[r2SCAN+SOC] HfV3C4 (#166): density of states within about 0.2 eV of the Fermi level = 0.473 states/eV per atom
[r2SCAN] LaFeIrSi2 (100) surface (#119), 12.2 Å film (remark: doubtful): work function = 3.83 eV
[SevenNet-l3i5 (machine-learned potential)] VNiPd6 (#123): volume = 14.6 Å³/atom
[HSE06] Sc5As2Se2 (#64): density of states within about 0.4 eV of the Fermi level = 0.570 states/eV per atom
[SevenNet-0 (machine-learned potential)] SrCuInS3 (#11): bulk modulus = 50 GPa
[rev-vdW-DF2] ordered Sr0.5Ca0.5Ni2Sn (#187), neutral missing nickel atom (7-fold site), 32-atom cell: density of states within about 0.4 eV of the Fermi level = 0.663 states/eV per atom
[r2SCAN+SOC] TaIr3 (0001) surface (#166), 17.8 Å film (remark: doubtful: it includes the strain energy of another functional's geometry): surface energy = 2.83 J/m2
[PBEsol] ZrTiO4 (P-421m), (100) surface, 4.7 Å film: surface energy = 0.93 J/m2
[HSE06] ErCoGa5 (P4/mmm), neutral Ga vacancy (12-fold site), 28-atom cell, from the pure elements (remark: doubtful: it includes the strain energy of another functional's geometry): formation energy = -4.12 eV
[MACE-MPA-0+D3(BJ) (machine-learned potential)] HfCl2Br2 (#13), selenium substitutional on bromine, 1 in 12: substitution energy = 1.90 eV
[r2SCAN] AgTl2CrCl6 (010) surface (#12), 10.3 Å film: largest spin moment on one atom = 2.923 μB
[PBEsol] Cs2CaCl2I2 (#139): volume = 39.4 Å³/atom
[vdW-DF3-opt2] AgCu (100) surface (#129), 8.5 Å film: density of states within about 0.2 eV of the Fermi level = 0.308 states/eV per atom
[optB88-vdW] TaRh2Al, (110) thin film, about 10 Å thick, with Sn for the outermost Al: density of states within about 0.2 eV of the Fermi level = 0.575 states/eV per atom
[r2SCAN+SOC] Mg4La2PtCu (010) surface (#38), 6.5 Å film: work function = 3.15 eV
[SOGGA] Sr2PdCu4Sb3 (P-4m2), neutral Ar interstitial, 30-atom cell, from the pure elements (remark: doubtful: it includes the strain energy of another functional's geometry): formation energy = 3.54 eV